Computed values

Ga3Ag2Mg2 [C2/m, no. 12] was studied in r2SCAN, where its minimum Ga–Ga interatomic distance equals 2.56 angstrom, its minimum silver–gallium bond distance d_min equals 2.61 angstrom and its minimum magnesium–silver bond distance d_min equals 2.90 angstrom.
Within r2SCAN shifted to the HSE06 gap, ScZnKF6 [Imma, no. 74] is found to have a refractive index extrapolated to infinite wavelength of 1.41, a high-frequency relative permittivity of 1.98, a RI at 589 nm of 1.41, a long-wavelength Δn of 0.021, a 589 nm birefringence of 0.022 and an Abbe coefficient of 81.